Compound; Space group; Functional; Result
B2Ir2Zn; I4/mmm; GGA-PBE; E_form -0.3 eV/atom
Co15Ir8B6; Fm-3m; r²SCAN; total magnetic moment per atom 1.0 Bohr magnetons per atom